First-principles data

According to GGA-PBE, LaAlO3 (P3m1) (remark: without LO-TO splitting) has a top optical phonon of 728 cm⁻¹.
According to r²SCAN, MgZnHf2O6 (R3) (-0.5% biaxial strain in the (11-20) plane) has a strain normal to the (11-20) plane of 0.396 %.
At the SevenNet-l3i5 (machine-learned potential) level, perovskite potassium magnesium hydride (-0.75% biaxial strain in the (001) plane) shows a lowest optical phonon at the zone centre (negative if imaginary) of 174.5 cm⁻¹.
At the optB88-vdW level, cobalt aluminide (Imma) (remark: doubtful: it includes the strain energy of another functional's geometry) shows an energy of formation of -0.30 eV per atom. When CoAl (Pm-3m) is measured, the formation enthalpy is -113 kJ/mol.